## RbZn2ScS4 [P-3m1, #164], temperature: 300
Boltzmann equation in r2SCAN results
r2SCAN BTE lattice thermal conductivity at room temperature, averaged over x, y and z: 5.95 W m-1 K-1